Q: What does DSH give for SnO (space group Pnma, No. 62)?
A: The computed band gap is 2.49 eV.
In experiments on SnO (P4/nmm), the band gap is 0.7 eV (indirect, approximate).

Q: What does DFT-r2SCAN give for Sc<sub>4</sub>ZrAg (space group P4/mmm, No. 123)?
A: The lattice constant a is 3.240 Å, the lattice constant c is 13.19 Å, the density is 4.544 g/cm³, the mean distance to the nearest neighbour is 3.078 Å, the shortest distance from Zr to its first shell of neighbours is 3.203 Å and the longest distance from Zr to its first shell of neighbours is 3.240 Å.

Task: estimate the GW (G0W0 from r2SCAN) result for Mo<sub>2</sub>VReTe<sub>8</sub> (space group Imm2, No. 44) (-2% biaxial strain in the (010) plane).
Answer: computed smallest direct gap 1.202 eV

Task: estimate the DFT-r2SCAN result for Na<sub>2</sub>MgGeS<sub>4</sub> (space group I-42m, No. 121).
Answer: volume 20.7 Å³ per atom

Task: estimate the DFT-PBEsol result for Ta2Pd2GeSi (space group Pmc21).
Answer: formation energy -0.57 eV per atom

Task: estimate the r2SCAN+rVV10 result for VReTe<sub>4</sub> (space group Cm, No. 8) (at 4 GPa).
Answer: density of states within about 0.2 eV of the Fermi level 0.414 states/eV per atom

Q: What does MACE-MPA-0 (machine-learned potential) give for HfTa<sub>2</sub>VC<sub>3</sub> (space group R3m, No. 160) (-1% biaxial strain in the (0001) plane)?
A: The energy relative to the unstrained cell is 4.110 meV/atom and the mean in-plane stress, positive in tension is -5.540 GPa.

Q: What does PBEsol+DMFT give for Sn2Cr3S8 (space group C2/m)?
A: The computed band gap is 0.00 eV.

Q: What does SevenNet-l3i5 (machine-learned potential) give for AlIn<sub>2</sub>N<sub>2</sub>P (space group Imm2, No. 44)?
A: The formation energy is -0.27 eV per atom.

Task: estimate the DFT-HSE06 result for Sc2Se2Te (space group Immm).
Answer: longest distance from Te to its first shell of neighbours 2.904 Å

Q: What does rev-vdW-DF2 give for GaGeTe<sub>3</sub> (space group P-31m, No. 162)?
A: The volume is 30.0 Å³ per atom.

Q: What does DFT-r2SCAN give for KTaO<sub>3</sub> (space group Pm-3m, No. 221) (+2% biaxial strain in the (110) plane)?
A: The energy relative to the unstrained cell is 12.37 meV/atom and the mean in-plane stress, positive in tension is 7.811 GPa.

Task: estimate the DFT-r2SCAN result for FeRu<sub>3</sub>Al<sub>12</sub> (space group Amm2, No. 38).
Answer: volume 16.7 Å³ per atom

Q: What does vdW-DF-C09 give for BaRhPO<sub>6</sub> (space group P-31c, No. 163) (remark: doubtful: it includes the strain energy of another functional's geometry)?
A: The formation energy is -1.95 eV per atom.

Task: estimate the HSE03 result for Co<sub>4</sub>Sb<sub>4</sub>SeS<sub>3</sub> (space group R3, No. 146) (on the lattice of Ir4Sb4SeS3).
Answer: computed band gap 1.14 eV

Q: What does DFT-r2SCAN give for As<sub>4</sub>GeS<sub>8</sub> (space group F-43m, No. 216) (at 4.5 GPa)?
A: The median energy of the optical transitions is 3.933 eV.